[v2-sregTM] (10-10)-oriented CaCd2 surface (No. 194), 15.4 Å film: calculated VBM–CBM gap = 0.0 eV
[TASK] FePbO3 (No. 148), 2D sheet, 2 layers: electron affinity χ = 3.9 eV
[HISS] HfTiSi2O8 (No. 71): calculated lowest direct band-gap energy E_dir = 3.920 eV
[hybrid DFT (HSE06)] aluminum niobate (No. 216): calculated maximum gap around the Fermi energy = 6.577 eV, calculated HOMO-LUMO energy gap ΔEHL = 6.577 eV
[rVV10] HfTaSnSe6 (No. 8), neutral V_Se (next to 2 Hf and 1 Ta), 27-atom cell: density of states within about 0.4 eV of the Fermi energy = 0.250 states/eV per atom
[MACE-MPA-0 (machine-learned potential)] Ca2PtO4 (Pbam): formation energy = -2.2 eV/atom
[hybrid DFT (HSE06)] ZrAuGaSn (No. 47), Tl_Ga, 1 in 8 (remark: doubtful: it includes the strain energy of another functional's geometry): substitution energy = 0.9 eV
[SevenNet-0 (machine-learned potential)] Y3PdZn2 (No. 123), neutral N_i, 24-atom cell, from the pure elements: formation energy E_f = -1.7 eV
[PBEsol+DMFT] BaYMn4P4 (No. 123): highest long-lived on-site d-electron moment in the paramagnetic (PM) phase = 1.920 Bohr magnetons, largest instantaneous d-shell magnetic moment = 2.593 Bohr magnetons
[PET-OMat-S (machine-learned potential)] ZrNiGe2 (No. 129), neutral Zr_Ni, 32-atom cell, from the pure elements: formation energy E_f = 1.1 eV
[DFT (r2SCAN)] Li2RaGeTe2Se2 (No. 42): formation energy = -1.2 eV/atom
[hybrid DFT (HSE06)] (100)-oriented TiSi2C3 surface (No. 44), 9.4 Å film: calculated lowest direct band-gap energy E_dir = 1.761 eV
[vdW-DF-cx] Sc3Co2Zn3 (No. 157): density of states within about 0.4 eV of the Fermi energy = 0.796 states/eV per atom
[rVV10] OsO2Cl2 (I4/mmm), sheet, 2 layers (remark: doubtful: the cells may be in different spin or electronic states, so their differences needn't come from the stated change): workfunction = 7.2 eV
[DFT-PBEsol] (100)-oriented Ni2InSn2 surface (No. 59), 6.6 Å film: surface formation energy = 0.8 J m⁻²
[revTPSS] Ge4SeTe3 (No. 6), neutral Se_Te (site 1 of 2), 32-atom cell: calculated maximum gap around the Fermi energy = 0.416 eV, calculated HOMO-LUMO energy gap ΔEHL = 0.416 eV